{"compound": "OH-covered α-Al2O3(0001), 15.3 bridging OH per nm²", "system": "recoil ejection of H from the surface, kick along the outward normal to the H atom, which has 1 H-O bond to the surface and is outermost, 1.37 nm² cell at 0 K, one trajectory after a recoil of 5.321 eV", "method": "r²SCAN molecular dynamics", "normal kinetic energy of the H atom at 1.87 fs [eV]": 2.77, "normal kinetic energy of the H atom at 4.96 fs [eV]": 0.73, "normal kinetic energy of the H atom at 10.49 fs [eV]": 0.28, "normal kinetic energy of the H atom at 17.9 fs [eV]": 0.21, "normal kinetic energy of the H atom at 26.05 fs [eV]": 0.18}